Calculated properties

When BeZn4Se5 (No. 119) is calculated with PET-MAD-S 1.6 (machine-learned potential), the ΔE_f is -0.87 eV per atom.
When Sr2MgCu (No. 99) is calculated with PBEsol, the ΔE_f is 0.06 eV per atom.